With rev-vdW-DF2, we obtain for Mo(CH2CHCH2)Cp(CO)2 adsorbed on Mo(110) precovered with 9.1 O per nm² (1.75 nm² cell) a shortest Mo-Mo bond length at the adsorbate/surface interface of 2.69 angstrom, a shortest interfacial C–Mo bond, adsorbate C to surface Mo of 2.11 angstrom, a shortest interfacial O–Mo bond, adsorbate O to surface Mo of 2.15 angstrom, a d_max(Mo-C) within the adsorbate of 2.46 angstrom, a longest intra-adsorbate C-C bond length of 1.52 angstrom and a d_max(C-O) within the adsorbate of 1.35 angstrom.

Calculations on Mo(N(CH3)2)4 adsorbed on Si-terminated tetragonal MoSi2(112) precovered with 19.4 Mo per nm² (1.65 nm² cell) with rev-vdW-DF2 yield a shortest Mo-Mo bond length at the adsorbate/surface interface of 2.45 angstrom, a shortest interfacial N–Mo bond, adsorbate N to surface Mo of 2.10 angstrom, a shortest interfacial C–Mo bond, adsorbate C to surface Mo of 2.48 angstrom, a shortest interfacial H–Mo bond, adsorbate H to surface Mo of 2.08 angstrom, a d_max(Mo-N) within the adsorbate of 2.31 angstrom and a d_max(C-N) within the adsorbate of 1.48 angstrom.